Calculated properties

Q: What does r²SCAN molecular dynamics give for one impact of a neutral 25 eV Xe atom on monolayer of WSe2 (incident along the normal, aimed at a point 0.1 Å from the highest W atom, on a line that passes 1.84 Å from Se at the top and 1.87 Å from Se at the top, slab at 0 K) (remark: not checked against measurements; one trajectory, not a mean)?
A: The residual broken-bond count in the slab is 0.00.

Task: estimate the r²SCAN molecular dynamics result for one impact of a neutral 25 eV Ar atom on fluorinated monoclinic HfO2(-111), with 18.3 F per nm², after adding 6.1 HF per nm² (incidence along the surface normal, lateral distance 1.12 Å to the H atom 2.2 Å below the top and 0.58 Å to the O atom 2.9 Å below the top, slab temperature 0 K) (remark: not checked against measurements; one trajectory, not a mean).
Answer: residual broken-bond count in the slab 0.00

Task: estimate the r²SCAN molecular dynamics result for one impact of a neutral 50 eV Ar atom on unsupported monolayer h-BN (incident at 75° from the normal, on a line that passes 1.94 Å from N at the top and 1.56 Å from B at the top, slab at 0 K) (remark: not checked against measurements; one trajectory, not a mean).
Answer: residual broken-bond count in the slab 0.00